Simulation summary

Formula & System & Theory & Remark & Shortest bond length Si-Ni [Å] & Longest bond length Si-Ni [Å] & Bond length Si-Si [Å] & Bond length Si-C (to the adsorbate) [Å] \\
\hline
bare NiSi(010), in the setting Pnma, whose b is the shortest axis & surface Si atom (bonded to 4 Ni and Si, and to C of the adsorbate; level with the adsorbate-free surface's top heavy atom) beside intact adsorbed CoCp2, coverage 0.89 per nm² & r²SCAN+rVV10 & the thin slab distorts; the surface is metastable, as it has a lower form; partly dissociated, with a bond stretched by over 18%; a bond of the surface opens & 2.29 & 2.36 & 2.52 & 1.99 \\